First-principles data

Compound  Symmetry  Method  Remark  Formation energy referenced to the Cc phases of InGaSe₃ and InAlSe₃ [meV/atom]
ordered InAl₀.₅Ga₀.₅Se₃  P1, No. 1  B1WC  doubtful: it includes the strain energy of another functional's geometry  0.350